Calculations on the Mn_Zn defect in cubic Zn4SeS3 (space group P-43m) (alloy with ordered site occupancies) with r2SCAN yield a QTAIM charge of the Mn atom with the defect in the +1 charge state of 1.26 e and a QTAIM charge of the Mn atom with the defect in the 0 charge state of 1.20 e.